Computed values

monoclinic HfO2 in P21/c, W on Hf's site next to a vacancy of O, charge +2, spin 1, on the O site with 3 Hf at a mean 2.08 Å, about C1 symmetry, nucleus: W with 6 O at 1.93 to 2.23 Å, part of the defect and with the most spin | DD-PBE0 on HSE06 geometries | net unpaired spin inside the atomic Voronoi polyhedron 1.371 electrons